First-principles data

compound  symmetry  case  theory  result  measured
trigonal La2 O3 Y1  P-3m1  -  r2SCAN+rVV10  density 7.27 g/cm^3; ΔE vs. competing phases 41 meV atom⁻¹; cohesive energy per atom 6.72 eV/atom; DOS at EF 0.47 per eV per atom  -
hexagonal O13 P3 Sr5  P63/m  -  r2SCAN  density 4.06 g/cm^3; ΔE vs. competing phases 23 meV atom⁻¹; cohesive energy per atom 5.73 eV/atom  -
rhombohedral B6 Ba2 O6 S6 Sn1  R-3  -  r2SCAN  density 2.89 g/cm^3; ΔE vs. competing phases 61 meV atom⁻¹; cohesive energy per atom 5.60 eV/atom  -
BeGeN2  I-42d  -  r2SCAN  density 4.95 g/cm^3; ΔE vs. competing phases -158 meV atom⁻¹; cohesive energy per atom 5.07 eV/atom  -
orthorhombic Na2 Pt1 Se2  Cmc21  -  r2SCAN+rVV10  density 6.04 g/cm^3; ΔE vs. competing phases -30 meV atom⁻¹; cohesive energy per atom 3.69 eV/atom  -
trigonal Ca1 O6 Sn1 Te1  P312  -  r2SCAN+rVV10  density 5.32 g/cm^3; ΔE vs. competing phases -13 meV atom⁻¹; cohesive energy per atom 4.82 eV/atom  -
triclinic Ir1 S2  P-1  -  r2SCAN  density 7.78 g/cm^3; ΔE vs. competing phases 111 meV atom⁻¹; cohesive energy per atom 4.75 eV/atom; DOS at EF 0.34 per eV per atom  Ir1 S2 (Pnma): cohesive energy 4.77 eV per atom; Ir1 S2 (orthorhombic, Pnma): density 8.43 g/cm³
pseudowollastonite (CaSiO3)  C2/c  -  r2SCAN  density 2.92 g/cm^3; ΔE vs. competing phases 17 meV atom⁻¹; cohesive energy per atom 6.30 eV/atom  CaSiO3 (phase not stated): density 2.9 g/cm³
monoclinic Nd1 Te3  P21/m  -  r2SCAN+D4  density 6.27 g/cm^3; ΔE vs. competing phases 178 meV atom⁻¹; DOS at EF 0.59 per eV per atom  -
triclinic Ga5 Os2 Si1  P1  no spin  r2SCAN  density 9.01 g/cm^3; cohesive energy per atom 4.61 eV/atom  -
orthorhombic Co1 Fe1 Pt1  Imm2  -  r2SCAN  density 13.22 g/cm^3; ΔE vs. competing phases 65 meV atom⁻¹; cohesive energy per atom 5.23 eV/atom; DOS at EF 0.45 per eV per atom  -
tetragonal Al1 Pt5 Y1  P4/mmm  -  r2SCAN  density 15.37 g/cm^3; ΔE vs. competing phases 65 meV atom⁻¹; cohesive energy per atom 6.09 eV/atom; DOS at EF 0.53 per eV per atom  -
monoclinic Al3 Be22 P47 Si24  P2  -  LAK  density 2.42 g/cm^3; ΔE vs. competing phases 56 meV atom⁻¹  -
rhombohedral Ba3 O9 Sc4  R-3  -  r2SCAN+rVV10  density 5.36 g/cm^3; ΔE vs. competing phases -20 meV atom⁻¹; cohesive energy per atom 6.67 eV/atom  -
defect stannite CdIn2Te4  -  -  r2SCAN+rVV10  density 5.76 g/cm^3; ΔE vs. competing phases -16 meV atom⁻¹; cohesive energy per atom 2.85 eV/atom  CdIn2Te4 (defect chalcopyrite, I-4): density 5.9 g/cm³
monoclinic Ga1 Sc4 Te3  P2/c  -  r2SCAN  density 5.32 g/cm^3; ΔE vs. competing phases 29 meV atom⁻¹; cohesive energy per atom 4.39 eV/atom; DOS at EF 0.37 per eV per atom  -